DFT results

pyrochlore Lu<sub>2</sub>Pt<sub>2</sub>O<sub>7</sub>, -3.6% (111) biaxial strain by mBJ → calculated energy band gap 2.31 eV
hexagonal SrNiO<sub>3</sub>, uniaxial [1-100] strain of +3% by r2SCAN+rVV10 → calculated energy band gap 1.66 eV
PtTi<sub>4</sub>Al<sub>5</sub> (No. 83), same cell size and shape as PtNi<sub>4</sub>Al<sub>5</sub> by r2SCAN → calculated energy band gap 0.00 eV
Lu<sub>3</sub>Bi<sub>3</sub>Al<sub>2</sub>N (No. 42), same cell size and shape as Lu<sub>3</sub>Sc<sub>3</sub>Al<sub>2</sub>N by HISS → calculated energy band gap 0.00 eV
Ge<sub>6</sub>Si<sub>5</sub>C<sub>5</sub> (No. 8), P = 2 GPa by PBEsol → calculated energy band gap 0.00 eV
Al<sub>3</sub>In<sub>3</sub>P<sub>2</sub>N<sub>3</sub>Sb (No. 25), (100) biaxial strain, ε<sub>∥</sub> = +1%, ε<sub>⊥</sub> = 0 by r2SCAN → calculated energy band gap 0.00 eV
BaSrMnVO<sub>6</sub> (No. 216) by optB88-vdW → calculated energy band gap 0.00 eV
ZnInSnN3 (Cc) by HSE06 → calculated energy band gap 1.12 eV
In<sub>6</sub>GaN<sub>7</sub> (No. 146), uniaxial [1-100] strain of -2.4% by HSE06 → calculated energy band gap 0.68 eV
LaAu<sub>2</sub>Li<sub>2</sub> (No. 139), -1.6% (001) biaxial strain by PBEsol → calculated energy band gap 0.00 eV
ZnMn<sub>2</sub>CrO<sub>6</sub> (No. 146), +1.5% (0001) biaxial strain by PBEsol → calculated energy band gap 0.00 eV
CoMn (P-3m1) by HSE06 → calculated energy band gap 0.00 eV
NiGeTe<sub>2</sub> (No. 129) by r2SCAN+rVV10 → calculated energy band gap 0.00 eV
rock-salt TlCl, (110) biaxial strain, ε<sub>∥</sub> = +2%, ε<sub>⊥</sub> = 0 by GAM → calculated energy band gap 2.69 eV; vs measured: unstrained TlCl (CsCl structure, Pm-3m): band gap 3.25 eV (4.2 K, indirect, X6+ to R6-)
KTlIn<sub>2</sub>ICl<sub>3</sub> (No. 6) by HSE06 → calculated energy band gap 2.71 eV
MgLa<sub>2</sub>NiIn (No. 123), [110]–[001] shear strain: +3% by LDA → calculated energy band gap 0.00 eV
MoZrV2Se8 (P2/m), at 1 GPa by r2SCAN+D3(BJ) → calculated energy band gap 0.00 eV
MgV<sub>2</sub>P<sub>2</sub>O<sub>10</sub> (No. 12), uniaxial [010] strain of +2% by r2SCAN → calculated energy band gap 1.40 eV
In2GaAlO6 (Cm), -0.5% biaxial strain in the (010) plane by PBE0@PBE → calculated energy band gap 4.13 eV
ZrS<sub>2</sub>, 2D sheet by r2SCAN → calculated energy band gap 1.58 eV
chalcopyrite CdSnP<sub>2</sub> by HSEsol → calculated energy band gap 1.09 eV; vs measured: band gap 1.17 eV (chalcopyrite)
Ca<sub>5</sub>TaSb<sub>3</sub>O<sub>15</sub> (No. 156) by TPSSh → calculated energy band gap 2.69 eV
InGa<sub>6</sub>As<sub>7</sub> (No. 160) by evGW0@r2SCAN → calculated energy band gap 1.17 eV
CaAl<sub>2</sub>Bi<sub>2</sub> (No. 194), same cell size and shape as CaIn<sub>2</sub>Bi<sub>2</sub> by PBEsol → calculated energy band gap 0.00 eV
LaCrCl<sub>2</sub>F<sub>4</sub> (No. 139), +1% (001) biaxial strain by HSE06 → calculated energy band gap 4.18 eV
Ba2PbUO6 (Fm-3m) by HSE06 → calculated energy band gap 2.72 eV
Ga<sub>3</sub>Al<sub>5</sub>N<sub>7</sub>Sb (No. 156) by OFR2 → calculated energy band gap 0.00 eV
CdGa<sub>4</sub>P<sub>4</sub>S (No. 160), (10-10) biaxial strain, ε<sub>∥</sub> = +1.5%, ε<sub>⊥</sub> = 0 by PBEsol → calculated energy band gap 1.18 eV
Sb<sub>4</sub>As<sub>2</sub>SeS<sub>2</sub> (No. 2), P-1 ordering by HSEsol → calculated energy band gap 0.00 eV
Cd<sub>2</sub>Al<sub>2</sub>O<sub>5</sub> (No. 160) by r2SCAN → calculated energy band gap 0.74 eV
Be<sub>4</sub>Zn<sub>2</sub>Se<sub>5</sub>Te (No. 156) by HSE06 → calculated energy band gap 2.87 eV
Gd<sub>2</sub>CN<sub>2</sub>O<sub>2</sub> (No. 164), -1.6% (0001) biaxial strain by HSE06 → calculated energy band gap 5.10 eV